[PET-MAD-S 1.6 (machine-learned potential)] RbKCu6S4 in Cm: transverse elastic wave velocity in the polycrystal = 2.131 km s⁻¹, Debye temperature (elastic) = 269.0 K
[PBEsol] CoAg, (11-20) film, about 8 Å thick, with Cu for the outermost Ag: magnetic moment per atom = 0.8 μB/atom
[HSE06] TlAlPAs in P3m1, (11-20)-oriented surface, 12.3 Å film: E_vac − E_CBM = 4.0 eV
[r2SCAN] CaGa2 in P63/mmc, (10-10)-oriented surface, 11.5 Å film: mean nearest-neighbour (NN) spacing = 2.809 Å, vertical distance between the film's topmost and bottommost nuclei = 10.22 Å, minimum distance between any two atoms = 2.633 Å
[vdW-DF] CdZn5Se3Te3 in P3m1, substitutional Bi on the Se site (Bi_Se) (site 1 of 3), 1 in 9: calculated widest band gap in the vicinity of the Fermi level = 0.543 eV, calculated HOMO-LUMO energy gap ΔEHL = 0.000 eV
[MACE-MPA-0 (machine-learned potential)] NbWTe4 in P-6m2, neutral vacant Te site (Va_Te) (next to 3 W), 24-atom cell, from the pure elements (remark: doubtful: it includes the strain energy of another functional's geometry): formation enthalpy = 2.4 eV
[PBE] Rb2S3 in Cmc21, (100)-oriented surface, 7.4 Å film: E_vac − E_CBM = 2.7 eV
[LDA] SnZnSe2 in R3m, nanosheet, 2 layers (remark: doubtful): E_vac − E_CBM = 5.8 eV
[r2SCAN] α-LiBi (remark: doubtful: the k-mesh, or the interpolation on it, may be too coarse): unit cell dimension a = 3.355 Å, c = 4.192 Å; vs experimental value: a = 4.75 Å (L1_0, face-centred tetragonal cell)
[PBE0@PBE] NaBiSSe in Pmn21, (100)-oriented surface, 8.4 Å film: calculated VBM–CBM gap = 1.9 eV
[PBEsol] TiPdSi2 in P21/m: unit cell dimension a = 4.870 Å, lattice constant b = 3.519 Å, c = 6.867 Å, calculated density = 5.951 g/cc, mean nearest-neighbour (NN) spacing = 2.419 Å, conventional-cell β = 93.42 °
[PBEsol] Ti2S3O in Amm2: calculated density = 3.557 g/cc, mean nearest-neighbour (NN) spacing = 2.166 Å, unit cell dimension a = 3.254 Å, lattice constant b = 8.246 Å, c = 7.237 Å, mean bond length at the O site for 3-fold coordination = 1.964 Å
[PBEsol] Ni4SiGe3 in Pm, neutral Si vacancy, 32-atom cell: electronic DOS in a window of about ±0.4 eV centered on the Fermi energy = 0.333 states/eV per atom
[LDA] ordered Bi2S0.5Se2.5 in C2/m, nanosheet, 1 layer (remark: doubtful: it includes the strain energy of another functional's geometry): E_f = -0.3 eV atom⁻¹
[PET-OMat-S (machine-learned potential)] L12 LaPb3 in Pm-3m: arithmetic mean of the Voigt and Reuss shear moduli = 17.79 GPa, Young's modulus E in the Hill approximation = 47.06 GPa, elastic constant C11 = 64.54 GPa, elastic constant C12 = 34.15 GPa, elastic constant C44 = 19.76 GPa, νH = 0.323
[PBEsol] C11b NbSi2, (001)-oriented surface, 16.3 Å film (remark: doubtful: it includes the strain energy of another functional's geometry): E_surf = 2.0 J m⁻²
[PBE] TaMoW2CN3 in P3m1: E_f = -0.4 eV atom⁻¹
[r2SCAN] Hf2ZrC2N in C2/m: mean bond length at the N site for 6-fold coordination = 2.317 Å, mean bond length at the C site for 6-fold coordination = 2.307 Å
[PBEsol+U] PAsO4 in Pnma, substitutional Si on the P site (Si_P), 1 in 8: total spin magnetic moment of the cell = 1 Bohr magnetons, maximum spin magnetic moment on a single atom = 0.628 Bohr magnetons
[r2SCAN+D3(BJ)] Bi3SbSeTe5 in P1, neutral vacant Bi site (Va_Bi) (site 2 of 3), 30-atom cell, from the pure elements (remark: doubtful: it includes the strain energy of another functional's geometry): formation enthalpy = 2.2 eV
[RPBE+D3] InGaAlP3 in P3m1, (11-20)-oriented surface, 4.0 Å film: E_vac − E_VBM = 5.7 eV
[PBE] AlB2-type ZrB2: electronic DOS in a window of about ±0.4 eV centered on the Fermi energy = 0.094 states/eV per atom
[LDA] Ge9Si in R3m: E_f = 0.0 eV atom⁻¹
[LDA] NbW2CN2 in P-6m2, (11-20) surface, 7.2 Å film: electronic DOS in a window of about ±0.2 eV centered on the Fermi energy = 0.460 states/eV per atom